DFT results

r2SCAN+rVV10 gives the reaction B-C + CH3OH → B-OCH3 + H-C of one molecule with one B-C bond in amorphous SiBCN with 8 at.% H (Si28B24N54C8H10 model) (at one 1.6 Å bond picked as typical, with the attacked B bonded to 2 N and 1 C, and the leaving C to 2 B and 2 Si at angles of 92°, 118° and 121° to the bond, in the product) (remark: the glass is a bond-switching model) a distance from the attacked B to the leaving C of 2.59 Å, a distance from the attacked B to the molecule's O of 1.36 Å, a distance from the molecule's O to the transferred H of 1.77 Å and a distance from the leaving C to the transferred H of 1.08 Å.